DFT results

r2SCAN meta-GGA predicts that alpha-lanthanum dicarbide has a net magnetization of 0.00 μB per atom.
r2SCAN meta-GGA predicts that Na2Li2CaP2 [R-3m] has a net magnetization of 0.00 μB per atom.
HSE06+D3 predicts that indium oxyiodide [Pmmn] has a net magnetization of 0.00 μB per atom.
r²SCAN+rVV10 predicts that SnTlBr$_2$F [Imm2] has a net magnetization of 0.00 μB per atom.
r²SCAN+rVV10 predicts that HfMnCu$_2$S$_4$ [Pm] has a net magnetization of 0.00 μB per atom.
r2SCAN meta-GGA predicts that silicon sesquioxide [R$\bar{3}$c] has a net magnetization of 0.00 μB per atom.
r²SCAN+rVV10 gives AlTcSi [C2/m] a net magnetization of 0.00 μB per atom.
r2SCAN meta-GGA gives LiBaCl3 [R-3c] a net magnetization of 0.00 μB per atom.
r2SCAN meta-GGA gives Pt$_2$Si$_3$ [P6$_3$/mmc] a net magnetization of 0.00 μB per atom.
r2SCAN meta-GGA predicts that CuSr$_2$O$_2$Cl [R$\bar{3}$m] has a net magnetization of 0.00 μB per atom.
r2SCAN meta-GGA predicts that YSc3Ge4 [Pmm2] has a net magnetization of 0.00 μB per atom.
r2SCAN meta-GGA predicts that Ca$_2$As [I4/mmm] has a net magnetization of 0.00 μB per atom.
r²SCAN+rVV10 predicts that CdBa$_2$Cl$_6$ [P$\bar{6}$2m] has a net magnetization of 0.00 μB per atom.
r2SCAN meta-GGA gives copper vanadium selenide [Pmn2$_1$] a net magnetization of 0.00 μB per atom.
r²SCAN+D3 gives potassium amide [P2$_1$/m] a net magnetization of 0.00 μB per atom.
r2SCAN meta-GGA gives TlPtRb [P2$_1$/m] a net magnetization of 0.00 μB per atom.
r²SCAN+rVV10 gives YBrCl4 [P21] a net magnetization of 0.00 μB per atom.
r2SCAN meta-GGA predicts that LaNaGe$_4$ [P$\bar{3}$m1] has a net magnetization of 0.00 μB per atom.
r²SCAN+rVV10 predicts that Ga$_2$Sb$_2$Te$_5$ [R3m] has a net magnetization of 0.00 μB per atom.
HSE06 hybrid DFT gives GaAg$_2$Te$_2$I [I$\bar{4}$m2] a net magnetization of 0.00 μB per atom.
r²SCAN+rVV10 gives Pt$_2$H [P$\bar{6}$m2] a net magnetization of 0.00 μB per atom.
r2SCAN meta-GGA gives NbTi$_3$KO$_9$ [Pmn2$_1$] a net magnetization of 0.00 μB per atom.
r2SCAN meta-GGA gives NaHf2S4 [P2/m] a net magnetization of 0.00 μB per atom.
r²SCAN+rVV10 predicts that OsZr$_5$ [C2/m] has a net magnetization of 0.00 μB per atom.